First-principles data

LuMgY (I4mm, no. 107) / BEEF-vdW / average Fermi velocity: 2.070 10⁵ m/s
AuInSb2 (P4/mmm) / MS2 (remark: doubtful) / average Fermi velocity: 7.965 10⁵ m/s
LaTi3 (Cmmm) / BEEF-vdW (remark: doubtful) / average Fermi velocity: 2.141 10⁵ m/s
AuTiZr₂ (P4/mmm, no. 123), (100) biaxial strain, ε = +0.8% / r²SCAN-L (remark: doubtful) / average Fermi velocity: 2.403 10⁵ m/s
RuAl3 (P-3m1) / SG4 (remark: doubtful) / average Fermi velocity: 5.547 10⁵ m/s
CuInTiZn (F4̄3m, no. 216) / r2SCAN meta-GGA / average Fermi velocity: 3.354 10⁵ m/s / intraband plasma frequency ωp (isotropic average): 3.644 eV / mean ρ0 × λ over crystal directions: 15.46 10⁻¹⁶ Ω m²
NiAs-type titanium(II) sulfide / r2SCAN meta-GGA / average Fermi velocity: 2.746 10⁵ m/s
MoGeO2 (C2/m), -1% biaxial strain in the (010) plane / HSE06 hybrid DFT / average Fermi velocity: 7.326 10⁵ m/s / mean in-plane stress σ∥ (positive = tensile): -3.065 GPa
CCdHf₂ (R3̄m, no. 166) / r²SCAN+rVV10 (remark: doubtful) / average Fermi velocity: 4.557 10⁵ m/s
Nb₂V (P3̄m1, no. 164) / LDA+SOC (remark: doubtful) / average Fermi velocity: 2.901 10⁵ m/s
InRuZr₂ (P4/mmm, no. 123), keeping the Zr₂FeIn lattice / optB86b-vdW (remark: doubtful) / average Fermi velocity: 2.654 10⁵ m/s
BaIrTe (P6̄m2, no. 187) / optB86b-vdW (remark: doubtful) / average Fermi velocity: 3.416 10⁵ m/s